Simulation summary

formula; space group; case; method; remark; top optical phonon [cm⁻¹]
Ni2AuGa; P4/mmm; +2.4% biaxial strain in the (001) plane; HSE06; without LO-TO splitting; 233
orthorhombic BeCd4Se3Te2; Imm2; -; MACE-MPA-0 (machine-learned potential); without LO-TO splitting; 441
monoclinic In3AlP2Sb2; Cm; -; PET-OMAD-S (machine-learned potential); without LO-TO splitting; 346
tetragonal In2GaSb3; I-4m2; -; PET-OMAD-S (machine-learned potential); without LO-TO splitting; 198
orthorhombic Ta3Cu; Cmmm; -; r2SCAN; without LO-TO splitting; 207
KRbLi2ZrTe4; P2; -; r2SCAN; without LO-TO splitting; 367
NaLiTa2S4; P-3m1; -0.5% biaxial strain in the (0001) plane; PBEsol; without LO-TO splitting; 438
monoclinic SrCa4CdSe6; C2/m; (010) biaxial strain, ε = -3.6%; PBEsol; without LO-TO splitting; 247
orthorhombic NbVO5; Pmn21; (001) biaxial strain, ε = +2.4%; r2SCAN; without LO-TO splitting; 1006
rhombohedral SrBa2Zn2Ga2; R-3m; -; PBEsol; without LO-TO splitting; 169
Cd4SeTe3; P4/mmm; -; r2SCAN; without LO-TO splitting; 141
trigonal MgCdSTe; P3m1; +0.5% [0001] uniaxial strain; HSE06; without LO-TO splitting; 342